Calculated properties

a free-standing (101) film of 6 cation layers cut from tetragonal (P42/nmc) Hf0.5Zr0.5O2 (indexed on a 3.6 × 3.6 × 5.2 Å cell, Hf and Zr in alternate planes, with 2 H2O taken up on each face, doped with 2 Gd for Hf and 1 O vacancy per 45 Å² cell, dopants in the second cation layer at the face with the higher vacuum level before doping) was studied in LDA on r²SCAN+rVV10 geometries (remark: the same calculation in r2SCAN+rVV10 missed its lab check; includes a lasting rearrangement of the host; includes a move of the O vacancy to the surface), where its dopant segregation energy relative to the middle of the slab (negative = favorable) equals -0.026 eV per Gd.